First-principles data

* magnesium impurity at the CSL Σ7 (213̄0)[0001] symmetric tilt boundary in close-packed hexagonal ruthenium, 0.61 nm² per solute atom: DFT-PBEsol (remark: only its sign in r2SCAN was checked against measurements; the host has moments that may be an artifact) Rice-Wang change in the work of separation per solute atom (negative if embrittling) (solute left where the cleavage finds it) -0.44 eV
* SiF₄* dissociation to SiF₃* + F* over F-precovered (14.5 nm⁻²), Si-terminated tetragonal MoSi₂(112), supercell area of 1.24 nm²: harmonic transition-state theory on r2SCAN+rVV10//rev-vdW-DF2 (remark: the same calculation in rev-vdW-DF2 missed its lab check on clean surfaces' barriers; the surface itself rearranges; the layer rearranges into a higher form than its reference, and a lower one may exist; an adsorbed state may be short-lived; the layer has a lower arrangement that the search missed; counts from the reactant's rearranged layer; the top may be too high, as its layer is in a higher form than the reactant's; may include a further rebuilding of the surface; only an estimate, as no saddle converged) log10 of the backward rate constant in s⁻¹ (300 °C, per site at unit coverages) -8.4
* freestanding (110)-oriented monoclinic Hf₀.₅Zr₀.₅O₂ (P21/c) thin film with a thickness of 8 cation layers, Hf/Zr alternating plane by plane, εxx = εyy = -3%, unpassivated: r2SCAN+rVV10 (remark: not checked against measurements) spacing between cation layers 7 and 8 (counted from the face with the higher vacuum level) 1.360 Å
* reaction SiH₂(OSiH₃)(g) + e⁻ → SiH₂⁻(g) + SiH₃O(g): PBE0-D3(BJ)//ωB97X-D3(BJ) (remark: not checked against measurements) thermochemical threshold energy at 0 K 3.26 eV